| formula | method | remark | Schottky barrier to the conduction band [eV] | Schottky barrier to the valence band [eV] |
|---|---|---|---|---|
| 1L hafnium disulfide/graphite interface | r2SCAN+rVV10 with HSE06 band edges | this method failed a lab check: a barrier's change between two contacts, against spectra | 0.249 | 1.804 |
| tungsten disilicide (001)/zinc oxide (10-10) stack | r2SCAN+rVV10 with HSE06 band edges | this method failed a lab check: a barrier's change between two metals on one substrate | -0.19 | 2.72 |